Computed values

isolated Hf adatom on θ-TaN (0001) whose next N sites are all taken by NH by RPBE (remark: the same calculation in r2SCAN+rVV10 missed its lab check on barriers; it has partly or wholly broken a bond of the surface; an idealized termination) => hopping diffusion barrier in the easiest direction 1.639 eV
isolated Al atom on a MoS2 monolayer under 3% in-plane biaxial tensile strain by r2SCAN+rVV10 (remark: this method missed its lab check on barriers; may depend on the cell and k-mesh) => hopping diffusion barrier in the easiest direction 0.284 eV
a single Bi adatom on Hf(0001) by RPBE (remark: the same calculation in r2SCAN+rVV10 missed its lab check on barriers; the slab's magnetism may be an artefact) => hopping diffusion barrier in the easiest direction 0.129 eV
a single S adatom on Cu(110) by GGA-PBEsol (remark: the same calculation in r2SCAN+rVV10 missed its lab check on barriers) => hopping diffusion barrier in the easiest direction 0.385 eV, hopping diffusion barrier in the second easiest direction 1.063 eV
isolated Cu(ads) on biaxially strained Ti(0001) (ε = −3%, compressive) by RPBE (remark: not checked against measurements; the clean slab's structure differs between functionals) => hopping diffusion barrier in the easiest direction 0.003 eV
a single C adatom on monolayer 1T-HfS2 by r2SCAN+rVV10 (remark: this method missed its lab check on barriers; the adatom is metastable, as it's lower once it enters or rearranges the surface; it may sink or react before it hops; assumes that the spin changes freely along the path) => hopping diffusion barrier in the easiest direction 1.682 eV
individual H atom on the (100) surface of Rh by GGA-PBEsol (remark: the same calculation in r2SCAN+rVV10 missed its lab check on barriers) => hopping diffusion barrier in the easiest direction 0.031 eV
single adatom of Ru on Ta(110) with one quarter of its top-layer sites taken by Co by r2SCAN+rVV10 (remark: not checked against measurements; the adatom is metastable, as it's lower once it enters or rearranges the surface; it may sink or react before it hops; it's partly embedded in the top layer; the slab's magnetism may be an artefact; the added element's arrangement is assumed) => hopping diffusion barrier in the easiest direction 1.133 eV, barrier for exchange with a surface atom 0.269 eV
isolated Hf adatom on clean β-Si3N4(0001) by r2SCAN+rVV10 (remark: this method missed its lab check on barriers; a lower site may have been missed; the adatom is metastable, as it's lower once it enters or rearranges the surface; it may sink or react before it hops; the surface is metastable, as it has a lower form) => hopping diffusion barrier in the easiest direction 2.561 eV
single Pt atom adsorbed on clean TaC(100) by rev-vdW-DF2 (remark: the same calculation in r2SCAN+rVV10 missed its lab check on barriers) => hopping diffusion barrier in the easiest direction 0.372 eV
single Sn adatom on 1L h-BN by r2SCAN+rVV10 (remark: this method missed its lab check on barriers) => hopping diffusion barrier in the easiest direction 0.205 eV